Calculated properties

| compound | symmetry | system | method | remark | result |
|---|---|---|---|---|---|
| clean Ru(0001) surface | - | band of the rock of CH3 bonded to Si (mixed with the rock of CH3 bonded to Ru and Si; one mode per cell) at the reacting site before the step Cl* + SiMe3* → SiMe3Cl (earlier: SiMe3Cl dissociates at its bond to Cl), simulation cell of 1.0 nm² | DFT (PBEsol) | such values missed their lab check in r2SCAN+rVV10 | harmonic wavenumber 784 cm-1 |
| (2×1)-reconstructed Ge(100) surface with each dimer atom capped by a single H | - | band of the scissor of CH2 bonded to C and N (mixed with the antisymmetric deformation of CH3 bonded to C; 3 modes per cell) at the reacting site after the step Ge-H* + Hf(NEtMe)4 → Ge-Hf(NEtMe)3* + HNEtMe, simulation cell of 1.3 nm² | DFT (PBEsol) | the product may have lower forms | harmonic wavenumber (intensity-weighted mean) 1419 cm-1 |
| Si(001)-(2×1) surface terminated with hydrogen except at the reaction site | - | band of the Si-H stretch of SiH bonded to Cl and two Si (one mode per cell) at the reacting site before the step Cl* + H* → HCl(g) (with one atom from each of two neighbouring top atoms that aren't dimerised (SiH-Cl and SiH-H); each site atom also has an outer H), simulation cell of 2.4 nm² | DFT (PBEsol) | - | harmonic wavenumber 2057 cm-1 |
| β-Si3N4 | P63/m | Ti on Si's site next to interstitial H, charge +1, C1 symmetry, local vibrational mode: the 3rd highest of 4, a bend or wag of H across its bond to N | HSE06 at r2SCAN's lattice | - | harmonic wavenumber 1235 cm-1 |